## α-cristobalite SiO<sub>2</sub>(101) surface with 4.9 single silanol groups/nm², reaction O-BF2* + H2O → O-BF(OH)* + HF (co-reactant's ligand exchange; following O-H* + BF3 → O-BF2* + HF; the grafted B is bonded to one O of the surface), periodic cell with a 1.63 nm² cross section
r²SCAN+rVV10 results
remark: not checked against measurements
adsorption energy prior to reaction (negative values indicate binding): -0.95 eV
energy of reaction ΔE<sub>r</sub> (reactants and products both separated): 0.07 eV
net energy change from isolated reactants to isolated products at the most favorable site examined: -0.04 eV
energy of the adsorbed products relative to the separated reactants, prior to desorption: -0.47 eV
desorption energy E<sub>des</sub> of the gaseous product: 0.54 eV

## (2×1) Ge(100) with one hydrogen atom chemisorbed on each atom of the surface dimers, etch step (*Ge)2(*GeH)GeCl + HF(g) → (*Ge)2GeClF + *GeH2 (HF breaking the Ge-Ge dimer bond), periodic slab with a lateral area of 1.28 nm²
HSE06-D3(BJ)//r²SCAN+rVV10 results
remark: not checked against measurements
pre-reaction adsorption energy (negative = favorable): -0.32 eV
E(product) − E(separated reactants): -0.30 eV